| compound | space group | system | functional | remark | result |
|---|---|---|---|---|---|
| wurtzite GaN | P63mc | B on Ga's site next to Mn on Ga's site, charge -1, spin 5/2, about C1 symmetry, nucleus: Ga with 4 N at 1.90 to 1.96 Å, 3.24 Å from the atom with the most spin | PBEsol on HSE06 geometries | - | C_Q(⁶⁹Ga) -11.8 MHz; Voronoi spin population of the atom 0.013 electrons |
| clean InAs(001)-β2(2×4) | - | reaction Ga(CH3)3(g) → Ga(CH3)2* + CH3* (dissociative adsorption; Ga(CH3)2 goes to the As atom and CH3 to the In atom) at a threefold atom at the trench's edge and the dimer atom that it bears (bare In and bare As), 2.96 nm² slab cell | transition-state theory on RPBE//r²SCAN+rVV10 | r2SCAN+rVV10 missed its lab check on barriers | log10(rate/s⁻¹) per free site from the gas at 1 Torr, 400 °C -3.1; log10(rate/s⁻¹) per free site from the gas at 1 Torr, 550 °C -2.6; log10(rate/s⁻¹) per free site from the gas at 1 Torr, 700 °C -2.2 |